| compound | space group | theory | result |
|---|---|---|---|
| Al2Cu4TiSc | I41/amd | GGA-PBEsol | lowest zone-centre optic mode frequency (negative when imaginary) 75.85 cm^-1 |
| arsenopyrite-type FeAsSe | - | GGA-PBEsol | V/N 15.4 Å^3/atom |